formula  system  functional  remark  log10 of the net rate per site in s⁻¹, ignoring competing reactions (250 °C)  log10 of the net rate per site in s⁻¹, ignoring competing reactions (400 °C)  log10 of the net rate per site in s⁻¹, ignoring competing reactions (550 °C)
amorphous SiO2 surface bearing 4.1 OH groups per nm²  reaction [C6H6N]* + MoO2Cl2 → Cl* + [C6H6N]MoO2Cl at a full inhibitor layer of aniline (bound by aniline + OH* → C6H6N* + H2O; 3.4 per nm²), less one molecule per cell,, 1.45 nm² cell, gas at 10 Pa  transition-state theory on HSE06-D3(BJ)//r2SCAN+rVV10  not checked against measurements; one patch of a glass that a learned potential made; the slab has a lower form; with estimated vibrations  -9.3  -7.3  -6.0